First-principles data

We ran DD-PBE0 on HSE06 geometries on a substitutional Be impurity at the Al site paired with a substitutional Mg impurity at the Al site in 2H-aluminum nitride (charge 0, spin 1, about C1 symmetry, nucleus: Mg with 4 N at 1.99 to 2.21 Å, part of the defect, 3.8 Å from the atom with the most spin) and found that its C_Q(²⁵Mg) is 18.4 MHz and its spin-up minus spin-down electron count in the atom's Voronoi cell is 0.034 electrons.